First-principles data

Q: What does RPBE//rev-vdW-DF2 give for Rh(EtCp)(chd) adsorbed on Rh(211) precovered with 11.2 H per nm² (1.78 nm² cell, chd: 1,3-cyclohexadiene) (remark: the same calculation in rev-vdW-DF2 missed its lab check on clean surfaces)?
A: The adsorption energy E_ads (negative = bound) is 0.45 eV.

Q: What does r²SCAN+rVV10 give for Pt(MeCp)Me3 adsorbed on GaN(0001), with OH on three in four of the top Ga atoms and H2O on the rest (coverage 0.95 per nm², intact) (remark: not checked against measurements; the slab has an unscreened polarization field; the surface is metastable, as it has a lower form)?
A: The adsorption energy (negative if bound) is -0.66 eV.

Q: What does rev-vdW-DF2 give for adsorbed NO on Mo(110) with preadsorbed N(CH3)2 at 4.5 per nm² (1.12 nm² cell) (remark: this method missed its lab check on clean surfaces; the layer rearranges into a higher form than its reference, and a lower one may exist)?
A: The adsorption energy E_ads (negative = bound) is -3.48 eV and the change in E_ads with respect to the pristine surface (positive = less strongly bound) is 0.34 eV.